aluminium nitride (AlN), Mn(Al), charge +2, spin 1, about C3v symmetry, nucleus: N with 1 Mn at 1.81 Å and 3 Al at 1.97 to 1.98 Å, 1.81 Å from the atom with the most spin by DFT-HSE06 => ¹⁴N Fermi contact hyperfine constant -3.19 MHz, dipolar hyperfine coupling T of ¹⁴N (A∥ = A_iso + 2T) -2.67 MHz, ¹⁴N NQCC 2.07 MHz, η 0.00, atomic spin population (Voronoi partitioning) -0.050 electrons, Ns↑ − Ns↓ in the atom's PAW sphere -0.003 electrons
few-layer MoS2 (N = 6) with AbA BcB AbA CaC AbA BcB stacking, stacking written from the bottom layer up, anion sites capitalized by HSE06-D3(BJ) on r²SCAN+rVV10 geometries (remark: not checked against measurements) => potential step ΔV (upper minus lower vacuum) -49.3 mV, out-of-plane polarization P_2D (positive upward) -0.437 pC/m